## Ag2V2O7 (Fdd2)
r2SCAN results
conduction-band effective mass: 11.00 m_0

## HfAcKO4 (I4mm, #107)
r2SCAN results
conduction-band effective mass: 0.63 m_0